compound	space group	case	functional	remark	specific surface energy [J/m²]
Al2NiRu(110)	P4/mmm, No. 123	film thickness 6.3 Å	DFT-PBE	doubtful: it includes the strain energy of another functional's geometry	1.9
HfTaNbC3	P3m1	(11-20) surface, 9.5 Å film	DFT-PBEsol	-	3.7
InN(10-10)	-	film thickness 6.1 Å	DFT-PBEsol	-	1.3
CoFe(010)	Cmmm, No. 65	film thickness 8.0 Å	MACE-MPA-0 (machine-learned potential)	-	2.3